Calculated properties

Within r2SCAN+U, Fe2ZnBa2F14 (space group Pc, #7) is found to have a conduction-band effective mass of 26.00 mₑ.
Within r2SCAN+U, Fe3Ba2O8 (space group P-1, #2) is found to have a conduction-band effective mass of 3.40 mₑ.
Within DFT-r2SCAN, Na2BiF6 (space group P42/mnm) is found to have a conduction-band effective mass of 6.40 mₑ.
Rb6Cl5 (space group C2/m, #12) was studied in r2SCAN+rVV10, where its conduction-band effective mass equals 1.50 mₑ.
Within r2SCAN+rVV10, KTlOsCl6 (space group C2) is found to have a conduction-band effective mass of 8.40 mₑ.
Within DFT-r2SCAN, PbAg2LiF8 (space group P1, #1) is found to have a conduction-band effective mass of 4.00 mₑ.
Within r2SCAN+U+rVV10, OsFe2Cl8 (space group P-1, #2) is found to have a conduction-band effective mass of 25.00 mₑ.
Within r2SCAN+rVV10, Cs8I3Br4 (space group C2/m, #12) is found to have a conduction-band effective mass of 0.83 mₑ.